HSE06@PBE predicts that a sheet of Ga2SeS (P3m1) (2 layers) (remark: doubtful) has a CBM depth below vacuum of 3.9 eV. HSE06@PBE predicts that the zinc oxide(10-10) surface (11.4 Å film) has a CBM depth below vacuum of 4.8 eV. Experimentally, the (10-10) surface of ZnO (P63mc) has an electron affinity of 4.6 eV (single crystal, (10-10) face, sputtered and annealed, extrapolated to time zero after annealing, ARUPS). GGA-PBEsol predicts that the (101) surface of Bi2O2Se (I4/mmm) (3.7 Å film) has a CBM depth below vacuum of 3.4 eV. HSE gives the (11-20) surface of SnGe2SeTe2 (P3m1) (8.5 Å film) a CBM depth below vacuum of 4.0 eV.